- BaSrHfNbO6 (F-43m): DFT-PBEsol formation energy -3.14 eV per atom
- ordered Hf0.5Zr0.5Se1.5Te0.5 (P3m1): rev-vdW-DF2 formation energy -1.29 eV per atom
- ordered YSb0.2As0.8 (Immm): SCAN (remark: doubtful: it includes the strain energy of another functional's geometry) formation energy -1.66 eV per atom
- Cu3S2Se (R3m): DFT-PBEsol formation energy -0.18 eV per atom
- MoVC (P21/m): DFT-r2SCAN formation energy -0.38 eV per atom
- ordered Zn0.5Hg0.5S0.25Se0.25Te0.5 (Fmm2): vdW-DF3-opt1 formation energy -0.31 eV per atom
- Ba2PtSe (P4/mmm): RPA@r2SCAN formation energy -1.54 eV per atom
- ordered In0.625Al0.375As0.5Sb0.5 (R3m): DFT-PBEsol formation energy -0.15 eV per atom